DFT results

compound; space group; case; functional; remark; result
Ti₃InAl₂(110); P4/mmm, tetragonal; 4.0 Å thin film; hybrid DFT (HSE06); -; density of states within about 0.2 eV of the Fermi level 1.202 states/eV per atom
Nb₅Mn₄Ru(110); P4/mmm, tetragonal; 8.6 Å thin film; hybrid DFT (HSE06); -; calculated band gap 0.00 eV
Ta₃Ru₂Al; P4/mmm, tetragonal; V(Ru)[0], 24-atom supercell; DFT (r2SCAN); -; "mean outward shift of the defect site's first shell of neighbours -0.021 Å; largest shift of a host atom 0.109 Å"
MgTi₂Rh₃; P4/mmm, tetragonal; Rh(Ti)[0], 24-atom supercell, referenced to the pure elements; hybrid DFT (HSE06); doubtful: it includes the strain energy of another functional's geometry; formation energy 1.52 eV
Ca₄Mg₃; R3̄, rhombohedral; Ca(Mg)[0], 28-atom supercell; hybrid DFT (HSE06); -; density of states within about 0.4 eV of the Fermi level 0.740 states/eV per atom
cubic Laves phase PuPt₂; -; Pu(Pt)[0], 24-atom supercell; DFT (PBEsol); -; "mean outward shift of the defect site's first shell of neighbours 0.013 Å; largest shift of a host atom 0.129 Å"
KInO₂; P6₃/mmc, hexagonal; -; MACE-MPA-0+D3(BJ) (machine-learned potential); -; "shear modulus (Hill average) 46.35 GPa; Young's modulus (Hill average) 117.9 GPa; elastic constant C11 172.9 GPa; elastic constant C12 66.94 GPa; elastic constant C13 39.57 GPa; elastic constant C33 145.9 GPa"
LaPdAuAg; R3m, rhombohedral; -; DFT (PBEsol); -; "elastic constant C13 62.59 GPa; elastic constant C33 105.2 GPa; elastic constant C44 25.33 GPa; Poisson's ratio (Hill average) 0.373; longitudinal speed of sound in a polycrystal 3.359 km/s; transverse speed of sound in a polycrystal 1.512 km/s"